DFT results

Q: What does ωB97M-V//ωB97X-D3(BJ) give for the gas-phase dissociative ionization e⁻ + AlH2(iPr) → AlH(iPr)⁺ + H + 2 e⁻ (remark: not checked against measurements)?
A: The thermodynamic threshold (T = 0 K) is 9.94 eV.

Task: estimate the r²SCAN+rVV10 result for the reaction N-Hf(C5H5)(NMe2)2* + N2H4 → N-Hf(C5H5)(NMe2)(NHNH2)* + HNMe2 (co-reactant's ligand exchange; following N-H* + HfCp(NMe2)3 → N-Hf(C5H5)(NMe2)2* + HNMe2; the grafted Hf is bonded to one NH of the surface) on β-Si3N4(0001) terminated with 6.0 NH2 and 6.0 NH groups per nm² (1.50 nm² cell) (remark: this method missed its lab check on barriers).
Answer: energy barrier measured from the adsorbed state 0.93 eV, apparent activation energy (TS relative to the separated reactants) 0.39 eV, reverse activation energy from the adsorbed products 0.48 eV and overall activation energy, largest rise from any state to a later one, with desorption included 0.93 eV

Q: What does HSE06 give for an interstitial F atom complexed with an interstitial H atom in baddeleyite-type HfO2 (charge +1, spin 1/2, about C1 symmetry, nucleus: Hf with 7 O at 2.07 to 2.20 Å, 2.17 Å from the atom with the most spin) (remark: the isotropic part lacks core polarization)?
A: The smallest-magnitude principal value of the ¹⁷⁷Hf hyperfine tensor is -17.3 MHz, the ¹⁷⁷Hf HFC principal value Aii (second largest in magnitude) is -18.4 MHz and the hafnium-177 hyperfine interaction tensor eigenvalue farthest from zero is -20.2 MHz.

Task: estimate the ωB97M-V//ωB97X-D3(BJ) result for the gas-phase dissociative ionization e⁻ + GaMe(hfac) → GaMe + hfac⁺ (rearranged) + 2 e⁻ (hfac: hexafluoroacetylacetonato) (remark: not checked against measurements).
Answer: thermodynamic threshold (T = 0 K) 13.23 eV

Q: What does rev-vdW-DF2 give for the reaction 33/5 Al3Sc(s) + ScCp3(g) → 99/20 Al4C3(s) + 1/20 Sc2C3(s) + 15/2 ScH2(s) (remark: this method missed its lab check, putting depositions too far uphill)?
A: The ΔE_elec of reaction is -9.76 eV, the free energy of reaction, ΔGr, at 200 °C and a partial pressure of 1 bar for each gas is -9.31 eV, the free energy of reaction, ΔGr, at 300 °C and a partial pressure of 1 bar for each gas is -8.86 eV and the free energy of reaction, ΔGr, at 400 °C and a partial pressure of 1 bar for each gas is -8.41 eV.

Q: What does r²SCAN give for an extra Bi atom in amorphous Al2O3 (charge 0, mean over cells' lowest sites) (remark: this method missed its lab check; a learned potential made the glass)?
A: The distance between Bi and the closest atom is 2.25 Å.

Q: What does ωB97X-D3(BJ) give for the reactant complex (RC) for the ligand-exchange reaction AlF3 + SiH2Cl2 → AlHF2 + SiHCl2F in the gas phase (singlet)?
A: The Si-F bond distance (bond that forms during the reaction) is 2.66 Å and the Mayer bond order (MBO) of the Si–F bond created during the reaction is 0.08.

Q: What does HSE06 give for a C substitutional on N in wurtzite AlN (with the pure elements as reservoirs) (remark: an unsure finite-size correction; not checked against measurements)?
A: The formation energy in the +5 charge state with the Fermi level at the valence band maximum is 3.67 eV.

Task: estimate the PBE0-D3(BJ) result for gaseous AlH(CH3)Br.
Answer: Al-L bond length (L = Br donor atom, central Al) 2.262 Å, Al-L bond length (L = C donor atom, central Al) 1.938 Å, Al-L bond length (L = H donor atom, central Al) 1.578 Å, intrinsic atomic orbital charge of the central Al atom 0.92 e and Bader charge of the central Al atom 2.26 e

Q: What does HSE06 on r²SCAN+rVV10 geometries give for La-doped layered hexagonal GaN (16.7% of cation sites, layers held flat) (clamped to the wurtzite phase's (0001) plane at -3% biaxial strain, one quasi-random Ga40La8N48 cell) (remark: this method missed its lab check)?
A: The calculated band-gap energy (counting any defect levels) is 1.94 eV.

Task: estimate the r²SCAN+rVV10 result for an O vacancy near the interface of orthorhombic HfO2(100) on amorphous SiO2 (0.7 Å into the orthorhombic HfO2 from interface 1, total charge 0, reaction: among the atoms of the O vacancy + H2, a step that breaks O-Si and forms Hf-O and Hf-H) (remark: one path at one site in one model; a more direct path may be much lower; the start was held apart, and is no minimum; a doubtful saddle; no saddle lies above both ends; not checked against measurements).
Answer: Ea,fwd 0.00 eV

Q: What does PBEsol on HSE06 geometries give for a Ga substitutional on Si complexed with an interstitial H atom in low quartz (SiO2) (charge +1, spin 1/2, about C1 symmetry) (remark: HSE06, which gave the structure, may spread the hole too far)?
A: The spin population summed over all Ga atoms is 0.00 electrons, the spin population summed over all H atoms is 0.00 electrons, the spin population summed over all O atoms is 1.02 electrons and the spin population summed over all Si atoms is -0.02 electrons.

Task: estimate the HISS + one-dimensional multiphonon theory with HSE06 coupling result for a Mn substitutional on Ga in hexagonal GaN (net spin 2 μB at charge +2 and 3 μB at charge +1) (remark: such values missed their lab check badly, and real capture can be far faster).
Answer: hole capture cross-section σp at room temperature via direct multiphonon emission, defect charge q = +1 before capture 6.8e-17 cm²

Q: What does r²SCAN+rVV10 give for one H2O molecule in amorphous organosilicate dielectric (SiCOH) averaging 0.67 methyl groups per silicon atom (simulated as Si27C18O45H54) (at one cell's lowest site, centred 1.96 Å from the nearest atom of the undisturbed glass, closest contact H to O 2.15 Å, at rest) (remark: the glass is a bond-switching model)?
A: The harmonic vibrational frequency of the guest's highest mode with the glass atoms frozen is 3780 cm⁻¹, the rigid-host harmonic frequency ω of guest mode 2 (in descending order of frequency) is 3700 cm⁻¹, the 3rd highest harmonic frequency of the guest (host atoms fixed) is 1630 cm⁻¹, the 4th highest harmonic frequency of the guest (host atoms fixed) is 510 cm⁻¹, the 5th highest harmonic frequency of the guest (host atoms fixed) is 410 cm⁻¹ and the 6th highest harmonic frequency of the guest (host atoms fixed) is 270 cm⁻¹.

Task: estimate the r²SCAN result for the monoclinic P21/c phase of HfO2 with 12.5% substitutional Ta on the cation sublattice, compensated by vacancies on 3.12% of the same sublattice (stress-free, one quasi-random Hf27Ta4O64 cell).
Answer: one third of the trace of the static dielectric tensor at fixed strain 18.5, lowest principal clamped static permittivity ε^S 15.3, median principal value of the static relative permittivity tensor, constant strain 19.4 and largest principal static εr at constant strain 20.9

Task: estimate the ωB97M-V//ωB97X-D3(BJ) result for F loss from CF3CH2CHF2⁺ to give CF3CH2CHF⁺ in the gas phase (parent molecule: 1,1,1,3,3-pentafluoropropane) (remark: not checked against measurements; the ion is at best metastable).
Answer: E_diss at 0 K 1.52 eV

Task: estimate the RPBE//rev-vdW-DF2 result for the splitting of adsorbed SiBrCl into adsorbed SiBr and one chlorine adatom on the silicon-terminated (10-11) plane of hexagonal MoSi2.
Answer: activation energy (Ea) relative to the adsorbed reactant state 0.27 eV

Q: What does r²SCAN give for a N substitutional on O in α-Al2O3 (charge +3, atom: O with 1 N at 1.49 Å and 3 Al at 1.86 to 2.17 Å, 1.5 Å from the defect)?
A: The ground-state Bader charge of O is -1.08 e and the Bader charge difference Δq of O (defective minus pristine crystal) is 0.59 e.

Task: estimate the r²SCAN+rVV10 result for a single iridium adatom on a pseudomorphic rhodium monolayer on iridium (111) (remark: the program warned about an electronic state; the added element's arrangement is assumed).
Answer: distance to the closest Rh atom at the energetically most favorable site 2.44 Å, height above the topmost atom of the clean surface at the most stable adsorption site 1.83 Å, Bader charge in the most favourable adsorption site -0.14 e and magnitude of the adatom's Hirshfeld magnetic moment (spin only) at the lowest-energy site 1.57 μB

Task: estimate the LDA result for polar orthorhombic (Pca21) Hf0.5Zr0.5O2 with Ca on 3.12% of the cation sites and compensating vacancies on 1.56% of the O sites (clamped to the polar phase's (001) plane at +3% biaxial strain, in its own lowest orientation, one quasi-random Zr16Hf15CaO63 cell) (remark: not checked against measurements).
Answer: calculated band-gap energy (counting any defect levels) 3.57 eV

Task: estimate the CCSD(T)//ωB97X-D3(BJ) result for the unimolecular decomposition of CH3CHFCH3(g) to CH3CFCH3(g) and H(g) (parent molecule: 2-fluoropropane) (remark: not checked against measurements).
Answer: bond dissociation energy (BDE) at 0 K 4.16 eV

Q: What does ωB97M-V/SMD//B3LYP-D4 give for Ge–S bond cleavage in GeH2(OH)-SGeH3 (a cluster model of GeS2) by HCl in aqueous solution (3 further explicit waters, etchant at 1 mol/L, its parts already together, direct path with no adduct) (remark: this method missed its lab check)?
A: The gas-phase electronic contribution to the activation free energy at 25 °C is -29.2 kJ/mol, the continuum solvation term of the activation Gibbs energy ΔG‡ at 25 °C is 54.2 kJ/mol, the zero-point energy contribution to the Gibbs free energy of activation at 25 °C is -8.4 kJ/mol, the thermal enthalpy part of the Gibbs energy barrier at 25 °C is 5.5 kJ/mol and the ΔG‡ − ΔH‡ at 25 °C (entropic term, −TΔS‡) is 39.1 kJ/mol.

Task: estimate the r²SCAN+SOC result for LuRu3B2 (No. 191) (remark: not checked against measurements; the phonons aren't converged; the lattice has imaginary phonons at 295 K in one or more functionals).
Answer: (ρ₀λ)_a, constant mean free path 13.9 ×10⁻¹⁶ Ω m², product of bulk resistivity and electron mean free path for current along c, with constant mean free path 8.61 ×10⁻¹⁶ Ω m² and (ρ₀λ)_avg, average over transport directions, constant mean free path 11.5 ×10⁻¹⁶ Ω m²

Task: estimate the LAK + Boltzmann transport with a constant mean free path result for Zr7As4 (No. 12) (r2SCAN structure, axes b < c < a) (remark: the same calculation in r2SCAN missed its lab check; so anisotropic that a polycrystal's value can lie far from the mean).
Answer: apparent carrier concentration from the magnitude of the mean Hall coefficient at 295 K 3.36 ×10²² cm⁻³ and ratio of Hall mobility to mean free path (in nm) at 295 K 0.640 cm²/(V s)

Task: estimate the rev-vdW-DF2//r²SCAN+rVV10 result for the ligand transfer F* + Al(CH3)3 → CH3* + AlF(CH3)2, which hands CH3 to a top Ga atom (originally bonded to 5 F) on fivefold site of GaF3(01-12) (2.01 nm² cell) (remark: not checked against measurements; a ligand has nearly transferred in the adsorbed state).
Answer: adsorption energy of the unreacted molecule (negative = exothermic) -2.24 eV

Q: What does r²SCAN+rVV10 give for the reaction HfCl4 → HfCl3* + Cl* at a full inhibitor layer of isopropanol (bound by iPrOH → C3H7O* + ½ H2; 3.8 per nm²) on clean Ru(0001) surface (1.57 nm² cell) (remark: the inhibitors move aside, over an unknown barrier)?
A: The TS bond length of the reacting Hf–Cl pair is 3.03 Å, the TS bond length of the reacting Hf–Ru pair is 2.63 Å and the TS bond length of the reacting Cl–Ru pair is 2.97 Å.

Q: What does transition-state theory on HSE06-D3(BJ)//r²SCAN+rVV10 give for HfCl4 adsorbed on a full inhibitor layer of aniline (bound by aniline + OH* → C6H6N* + H2O; 2.7 per nm²) on amorphous MoO3 slab with a surface OH density of 4.1 per nm², modeling the native oxide on molybdenum (1.46 nm² cell, gas at 10 Pa) (remark: not checked against measurements; one patch of a glass that a learned potential made; with estimated vibrations)?
A: The common logarithm of the fraction of sites occupied by the intact molecule at equilibrium at 250 °C, disregarding reactions is -0.7.

Q: What does HSE06 give for a N substitutional on O in beta-Ga2O3 (charge +2, spin 1/2, on the O site with 3 Ga at a mean 1.91 Å, about C1 symmetry, nucleus: N with 1 O at 1.35 Å and 2 Ga at 1.95 to 2.10 Å, part of the defect and with the most spin)?
A: The PAW-sphere p spin population of the atom is 0.463 electrons.

Task: estimate the harmonic transition-state theory on optB88-vdW//rev-vdW-DF2 result for surface decomposition of SiCl2CH3* to SiClCH3* + Cl* on the Si termination of TaSi2(10-12) (remark: the same calculation in rev-vdW-DF2 missed its lab check on barriers).
Answer: log₁₀ of the forward rate constant kf (s⁻¹) at 200 °C 9.8, log₁₀ of the forward rate constant kf (s⁻¹) at 300 °C 10.3, log₁₀ of the forward rate constant kf (s⁻¹) at 400 °C 10.6 and log10(k_rev/s⁻¹) at 300 °C, per site at unit coverages 8.3

Task: estimate the HSE06 on r²SCAN geometries result for an H atom (neighbours Zn at 1.68 Å (which has 3 O), Zn at 1.79 Å (4 O); nearest O at 2.58 and 2.59 Å) at interstitial H (charge 0; as H on metal; nearest metals Zn at 1.7 Å, Zn at 1.8 Å, Zn at 3.0 Å, In at 3.6 Å and In at 3.7 Å) in amorphous In-Ga-Zn oxide (In:Ga:Zn = 3:1:2) (remark: a learned potential made the glass; the structure isn't a minimum in HSE06; this form is never the stable one in HSE06).
Answer: s-orbital spin population in the atom's PAW sphere 0.117 electrons

Q: What does LAK on r²SCAN geometries give for an O atom (bonded to 3 In; 3.50 Å from the defect) at an O vacancy (charge 0; the missing O was bonded to 4 In; nearest metals In at 1.8 Å, In at 2.0 Å, In at 2.8 Å, In at 2.8 Å and In at 3.7 Å) in a-In-Zn-O (cation ratio In:Zn = 5:1) (remark: such values missed their lab check; a learned potential made the glass; the structure isn't a minimum in HSE06; it may ionize in a larger cell; includes a lasting rearrangement of the glass)?
A: The oxygen-17 quadrupolar coupling C_Q is 3.37 MHz.

Q: What does rev-vdW-DF2 give for surface-bound NH on the mixed Al/Ir-terminated (110) plane of IrAl (1.02 nm² cell) (remark: not checked against measurements)?
A: The average formation energy per adsorbate with respect to NH3 and H2 gases, 1.0 adsorbates/nm² is -0.12 eV, the average formation energy per adsorbate with respect to NH3 and H2 gases, 3.9 adsorbates/nm² is -0.13 eV, the average formation energy per adsorbate with respect to NH3 and H2 gases, 5.9 adsorbates/nm² is -0.14 eV and the average formation energy per adsorbate with respect to NH3 and H2 gases, 7.8 adsorbates/nm² is -0.10 eV.